Calculated properties

We ran GGA-PBEsol on CaZn2NSb (Pmmm) and found that its mean density of states in a window of roughly ±0.2 eV centred on EF is 0.284 states/eV per atom.
When sulphur (S) (C2/m) is calculated with optB88-vdW (remark: doubtful: the k-mesh, or the interpolation on it, may be too coarse), the mean density of states in a window of roughly ±0.2 eV centred on EF is 0.182 states/eV per atom and the average Fermi velocity is 5.298 10⁵ m/s.
When In₃Pd₂ (P3̄m1) is calculated with GGA-PBE, the mean density of states in a window of roughly ±0.2 eV centred on EF is 0.310 states/eV per atom, the unscreened plasma energy averaged over polarisation directions is 5.426 eV, the ab-plane unscreened plasma frequency is 5.811 eV, the Drude ħω_p (c-axis component) is 4.561 eV, the product of resistivity and electron mean free path, averaged over directions is 15.18 10⁻¹⁶ Ω m² and the basal-plane resistivity scaling figure of merit (ρ0λ) is 13.54 10⁻¹⁶ Ω m².
When MnFeNi6 (P4/mmm) is calculated with revPBE, the mean density of states in a window of roughly ±0.2 eV centred on EF is 0.679 states/eV per atom, the spin polarization near EF is -43.22 % and the maximum spin magnetic moment on a single atom is 3.287 μ_B.
We ran PW91 on double perovskite Ba₂IrLaO₆ (R3̄) ((0001) biaxial strain, ε = +2.4%) and found that its mean density of states in a window of roughly ±0.2 eV centred on EF is 0.378 states/eV per atom, its spin polarization near EF is -89.87 % and its maximum spin magnetic moment on a single atom is 1.007 μ_B.
When CdISbSn (Pmmn) (under 1.5 GPa) is calculated with PBE+D3(BJ), the mean density of states in a window of roughly ±0.2 eV centred on EF is 0.368 states/eV per atom.
When gallium(II) selenide (GaSe) (P6₃/mmc) (+3% biaxial (112̄0) strain at constant perpendicular cell length) is calculated with GGA-PBE, the mean density of states in a window of roughly ±0.2 eV centred on EF is 0.321 states/eV per atom, the strain energy is 15.64 meV/atom and the average of the two in-plane principal stresses (tension taken as positive) is 3.784 GPa.
We ran GGA-PBEsol on Mn₂OS (P6̄m2) (under 10 GPa) and found that its mean density of states in a window of roughly ±0.2 eV centred on EF is 0.624 states/eV per atom, its average Fermi velocity is 2.714 10⁵ m/s, its spin polarization near EF is -56.18 % and its maximum spin magnetic moment on a single atom is 2.230 μ_B.
We ran GGA-PBEsol on Fe₄Ni₃Pt (I4/mmm) (with the lattice vectors of Fe₄CoNi₃) and found that its mean density of states in a window of roughly ±0.2 eV centred on EF is 0.698 states/eV per atom, its spin polarization near EF is -10.97 % and its maximum spin magnetic moment on a single atom is 2.464 μ_B.
We ran GGA-PBEsol on Ca₂NbO₆Ti (P4/mmm) and found that its mean density of states in a window of roughly ±0.2 eV centred on EF is 0.204 states/eV per atom.
When Cu₄SeTe₃ (P4mm) is calculated with PBE+D3(BJ), the mean density of states in a window of roughly ±0.2 eV centred on EF is 0.548 states/eV per atom.
We ran GGA-PBEsol on GeScSiW (Pmc2₁) and found that its mean density of states in a window of roughly ±0.2 eV centred on EF is 0.637 states/eV per atom.
We ran GGA-PBEsol on NbO₆Sr₂Zr (P4/mmm) and found that its mean density of states in a window of roughly ±0.2 eV centred on EF is 0.224 states/eV per atom.
When Fe3Pt2Co3 (P-4m2) (-1% biaxial strain in the (001) plane) is calculated with GGA-PBE, the mean density of states in a window of roughly ±0.2 eV centred on EF is 0.956 states/eV per atom, the spin polarization near EF is -58.32 %, the maximum spin magnetic moment on a single atom is 2.773 μ_B, the strain energy is 1.901 meV/atom and the average of the two in-plane principal stresses (tension taken as positive) is -2.352 GPa.
We ran DFT-LDA on HNiTa (Amm2) and found that its mean density of states in a window of roughly ±0.2 eV centred on EF is 0.665 states/eV per atom and its average Fermi velocity is 4.412 10⁵ m/s.
We ran DFT-LDA on W (Im-3m) and found that its mean density of states in a window of roughly ±0.2 eV centred on EF is 0.454 states/eV per atom and its average Fermi velocity is 8.464 10⁵ m/s.
We ran rSCAN on As₂PbSn (P6̄m2) (with the lattice vectors of PbSnSb₂) (remark: doubtful) and found that its mean density of states in a window of roughly ±0.2 eV centred on EF is 0.348 states/eV per atom.
We ran GGA-PBE on B2 LiMg (Pm3̄m) and found that its mean density of states in a window of roughly ±0.2 eV centred on EF is 0.415 states/eV per atom, its average Fermi velocity is 9.209 10⁵ m/s, its shear modulus (VRH average) is 16.70 GPa, its Hill Young's modulus EH is 41.30 GPa, its C11 is 35.85 GPa and its C12 is 21.29 GPa.
We ran optB88-vdW on InNbP2I2 (P2/m) (at 4.5 GPa) and found that its mean density of states in a window of roughly ±0.2 eV centred on EF is 0.485 states/eV per atom.
We ran GGA-PBEsol on copper dioxide (CuO₂) (Cmcm) and found that its mean density of states in a window of roughly ±0.2 eV centred on EF is 0.972 states/eV per atom.
When 1T-PtSe2 (P-3m1) (+0.8% biaxial strain in the (0001) plane) is calculated with optB88-vdW (remark: doubtful: it relaxed to a cell whose proportions differ from the given one's by over 8%), the mean density of states in a window of roughly ±0.2 eV centred on EF is 0.183 states/eV per atom, the average Fermi velocity is 3.634 10⁵ m/s, the strain energy is 1.531 meV/atom and the average of the two in-plane principal stresses (tension taken as positive) is 1.209 GPa.
We ran LAK on Si₄TaTi (F222) (under uniaxial strain of +3% in the [100] direction) and found that its mean density of states in a window of roughly ±0.2 eV centred on EF is 0.232 states/eV per atom.
When O₆PbRu₂Sn (P4/mmm) is calculated with SCAN, the mean density of states in a window of roughly ±0.2 eV centred on EF is 0.939 states/eV per atom.
We ran MS2 on Bi₂PbSn (P3m1) ((0001) biaxial strain, ε = +0.75%) and found that its mean density of states in a window of roughly ±0.2 eV centred on EF is 0.294 states/eV per atom.